First-principles data

* dissociation of adsorbed H2 into 2 adsorbed H on Ir(111) precovered with 2.5 N,N'-dimethylacetamidinate per nm², 1.61 nm² cell, Me-amd: N,N'-dimethylacetamidinate: harmonic transition-state theory on optB88-vdW//rev-vdW-DF2 (remark: the same calculation in rev-vdW-DF2 missed its lab check on clean surfaces' barriers; the saddle is mainly another motion than the bond's breaking) log10(k_1/s⁻¹), forward step, T = 200 °C 9.6, log10(k_1/s⁻¹), forward step, T = 300 °C 10.1, log10(k_1/s⁻¹), forward step, T = 400 °C 10.4, log10 of the reverse rate coefficient in s⁻¹ per surface site at 300 °C, for unit coverages of the reacting species 5.2, log10(reaction probability per collision from the gas) at 300 °C, site blocking by the layer ignored -2.2